Computed values

Within r²SCANh, HfTi₁₂Sn₃O₃₂ (C2) is found to have a volume of 10.6 Å³ per atom.
Within the study of adsorption in HSE06+D4 (starting from r²SCAN's structures), a CaMgO₂(10-14) slab (R-3m) is found to have an adsorption energy of F by HSE06+D4 of 0.957 eV.
Within r2SCAN, YInSe3 (R3m) is found to have a shear modulus of 16 GPa and a Young's modulus of 40 GPa.
SbAsO₄ (P2₁/m) was studied in r2SCAN, where its electronic permittivity by r2SCAN equals 3.91.
Within r2SCAN, Ti₈NbV₁₅O₅₆ (R3) is found to have a volume of 15.7 Å³ per atom.
Within HSEsol, Cs₁₂YHg₁₂Sb₁₁Se₃₆ (Cm) (treated as non-magnetic) is found to have a formation energy of -0.69 eV per atom.
Ba3W2O9 (R-3c) was studied in r2SCAN, where its depth of the self-trapped hole's level equals 2.22 eV and its hole self-trapping energy equals 0.821 eV.
Sr6Cu3N5 (P42mc) was studied in r2SCAN, where its shear modulus equals 30 GPa and its Young's modulus equals 79 GPa.
Within r2SCAN, the (105) surface of Hf2CoCuSn2 (I-42d) (no spin) is found to have a surface energy of 2.09 J/m².
InNbO4 (C2/m) was studied in HSE06, where its calculated band gap equals 5.14 eV.
Bi₂SbTe₃ (P-3m1) was studied in r²SCAN+D4, where its volume equals 34.5 Å³ per atom.
Within r2SCAN, the (100) surface of Y6Pt2Al (Immm) is found to have an adsorption energy of whole CH4 in r2SCAN of -0.16 eV.
L12 TiCo₃ was studied in PBEsol (remark: the magnetic order is undecided), where its net magnetic moment equals 0.16 μB per atom.
Within r2SCAN, KAuCd₃ (Cmcm) is found to have a net magnetic moment of 0.00 μB per atom.
HfNbN₂ (P4/mmm) was studied in r2SCAN, where its net magnetic moment equals 0.00 μB per atom.
HfZr₃N₄ (Pm-3m) was studied in r2SCAN, where its volume equals 11.9 Å³ per atom.
Fe₅B₆ (Cmmm) was studied in r2SCAN, where its volume equals 7.8 Å³ per atom.
Within r2SCAN, Lu₁₆Bi₁₅IrO₄₈ (R3) is found to have a volume of 15.0 Å³ per atom.
Within HSE06, In7TaSe20 (P1) is found to have a calculated band gap of 1.50 eV.
Within HSE06, LiGeSbTe₃ (P3m1) is found to have a calculated least direct gap of 1.20 eV and a calculated band gap with spin-orbit coupling of 0.64 eV.
a cubic perovskite BaNbO₃(100) slab (slab: large) was studied in r2SCAN, where its adsorption energy of H by r2SCAN equals -0.41 eV.
Mg₂Ag₅Sn (Pbam) was studied in MS2, where its volume equals 18.1 Å³ per atom.
Within r2SCAN, Ta₃Ni₄ (I4/mmm) is found to have a net magnetic moment of 0.00 μB per atom.
HgZn₁₅Nb₈N₂₄ (P1) was studied in r²SCANh, where its calculated band gap equals 2.98 eV.